{"formula": "orthorhombic SeOH2", "sg": "Pca21, No. 29", "case": "at 1.5 GPa", "xc": "RS-DDH", "calculated minimum direct energy gap [eV]": 3.878}
{"formula": "Hf2ZrSnS8", "sg": "P1", "xc": "rev-vdW-DF2", "directionally averaged hole effective mass (harmonic mean) [mₑ]": 0.697}
{"formula": "tetragonal Mg2Sn2PbTe5", "sg": "I4mm, No. 107", "case": "+3% uniaxial strain along [110], other dimensions held", "xc": "M06-SX", "calculated minimum direct energy gap [eV]": 1.048}
{"formula": "trigonal RaP2O6", "sg": "P-31m, No. 162", "xc": "PBEsol", "elastic tensor component C33 [GPa]": 236.8, "elastic tensor component C44 [GPa]": 47.52, "isotropic Poisson ratio (VRH)": 0.273, "speed of sound (longitudinal, polycrystalline) [km s⁻¹]": 6.479, "isotropic aggregate VS [km s⁻¹]": 3.622, "elastic Debye temperature θD [K]": 522.2}
{"formula": "rhombohedral Sc2SbSe", "sg": "R-3m, No. 166", "xc": "BLYP", "calculated band gap [eV]": 0.00}
{"formula": "Pb5S2Te3", "sg": "R-3m", "xc": "HSE06", "calculated minimum direct energy gap [eV]": 1.095}
{"formula": "orthorhombic PtSc3", "sg": "Cmcm, No. 63", "xc": "r2SCAN", "volume [A^3/atom]": 21.9}
{"formula": "tetragonal Zr3Ba4Se10", "sg": "I4/mmm, No. 139", "xc": "GW (G0W0@HSE06)", "calculated minimum direct energy gap [eV]": 1.276}
{"formula": "rhombohedral Al3GaBP5", "sg": "R3m, No. 160", "xc": "HSE06", "calculated band gap [eV]": 1.85}
{"formula": "rhombohedral PdCoS3", "sg": "R3c, No. 161", "xc": "PET-OMAD-S (machine-learned potential)", "B0 [GPa]": 134}
{"formula": "Fe2Pd3Ni3", "sg": "Pm", "case": "+1.5% biaxial strain in the (001) plane, other dimensions held", "xc": "PBEsol", "remark": "doubtful", "strain energy per atom [meV atom⁻¹]": 7.663}
{"formula": "orthorhombic SnTi2PbO6", "sg": "Amm2, No. 38", "case": "-1.5% uniaxial strain along [100]", "xc": "HSE06", "longest Pb–neighbour distance in the first coordination sphere [Å]": 2.698, "mean transverse strain ε_trans [%]": 0.785}
{"formula": "tetragonal CuEuSF", "sg": "P4/nmm, No. 129", "xc": "HSE06", "maximum spin magnetic moment on a single atom [Bohr magnetons]": 6.706}
{"formula": "Cr5Ge", "sg": "Cmmm", "xc": "r2SCAN", "volumetric mass density [g cm⁻³]": 7.939, "nearest-neighbor distance averaged over all atoms [Å]": 2.420, "lattice constant a [Å]": 3.997, "b-axis lattice constant [Å]": 8.634, "c lattice constant [Å]": 4.032, "average of the 14 shortest interatomic distances from the Ge site [Å]": 2.646}
{"formula": "ScHf2VC4", "sg": "P2/m", "xc": "r2SCAN", "volume [A^3/atom]": 11.5}
{"formula": "triclinic Ag2SrGeS2Se2", "sg": "P1, No. 1", "case": "-3% biaxial strain in the (010) plane, other dimensions held", "xc": "HSE06", "calculated band gap [eV]": 1.15}